Computed values

IrTi₆Zn in Amm2, no. 38 | r²SCAN | formation energy -0.32 eV per atom
Te₂W in R3m, no. 160 | r2SCAN+rVV10 | formation energy -0.08 eV per atom [expt.: Te2W (Pmn21): formation enthalpy -38 kJ/mol, or -0.131 eV/atom (single crystal, 298.15 K, fluorine combustion calorimetry)]
K3CdB5O10 in P21/c | r²SCAN | formation energy -2.41 eV per atom
VMn5Al4 in P4/mmm | r²SCAN | formation energy -0.29 eV per atom
AgBr₂ILi₂ in Cmc2₁, no. 36 | r2SCAN+rVV10 | formation energy -1.19 eV per atom
Br₇CeTl₃ in Cm, no. 8 | r2SCAN+rVV10 | formation energy -1.30 eV per atom
SrTiAsO in P63mc | r²SCAN | formation energy -2.05 eV per atom
CsS₄Ta₂ in Pnnm, no. 58 | r2SCAN+rVV10 | formation energy -1.40 eV per atom
Cr₂IrMnN in Pmm2, no. 25 | r²SCAN | formation energy -0.40 eV per atom
SrPdCd2 in Cmcm | r²SCAN | formation energy -0.52 eV per atom
HLuSe in P6̄m2, no. 187 | r²SCAN | formation energy -1.55 eV per atom
Ga₃Ti₄Zn in Fmmm, no. 69 | r²SCAN | formation energy -0.47 eV per atom
C₅H₉NO₂ in P2₁2₁2₁, no. 19 | r2SCAN+rVV10 | formation energy -0.36 eV per atom
Ac₂Cs₃Se₆Tm in C2/m, no. 12 | r2SCAN+rVV10 | formation energy -2.06 eV per atom
In₂Mg₈Zn in Immm, no. 71 | r²SCAN | formation energy -0.07 eV per atom
CoRb₂S₄Ti in Fddd, no. 70 | r2SCAN+rVV10 | formation energy -1.34 eV per atom